First-principles data

Task: estimate the r²SCAN result for triclinic CrZr31O15N33 [P1, No. 1].
Answer: computed smallest direct band-gap energy Eg,dir 0.78 eV

Task: estimate the r²SCAN result for monoclinic ScBO3 [C2/c, No. 15].
Answer: mass per unit volume 3.33 g/cc, energy relative to competing phases 30 meV per atom and E_coh 6.99 eV per atom
In experiments on ScBO3 (calcite, R-3c), the density is 3.47 g/cm³ (X-ray).

Q: What does an estimate of the branch point (r2SCAN+rVV10) give for trigonal Cs3K(TeO3)2 [P-3, No. 147]?
A: The EBP − E_VBM is 2.13 eV.

Task: estimate the r2SCAN+rVV10 result for a (110)-oriented tetragonal ZnIn2SiP4 surface [I-42m, No. 121].
Answer: E_surf 0.95 J/m²

Task: estimate the r2SCAN with independent particles and HSE06's gap result for orthorhombic CsNd2CuSe4 [Cmcm, No. 63] (gap: HSE06, wavelength: 589, thickness: 500).
Answer: α at λ = 589 nm 0.86 per μm, theoretical maximum solar cell efficiency for a film 500 nm thick 12.9 % and high-frequency dielectric constant ε∞ in the independent-particle approximation 6.22

Task: estimate the HSE06 result for orthorhombic Y3NbO7 [Imma, No. 74].
Answer: computed smallest direct band-gap energy Eg,dir 4.33 eV

Task: estimate the HSE06 result for ScInS2 [P63/mmc].
Answer: V/N 22.6 Å3/atom

Q: What does rev-vdW-DF2 give for tetragonal BiCuSnO2S [P4/nmm, No. 129]?
A: The V/N is 16.8 Å3/atom.